Compound, Theory, Remark, Thermochemical onset at 0 K [eV]
gas-phase dissociative electron attachment e⁻ + MgMe(OH) → MgMe⁻ + OH, PBE0-D3(BJ)//ωB97X-D3(BJ), not checked against measurements, 3.67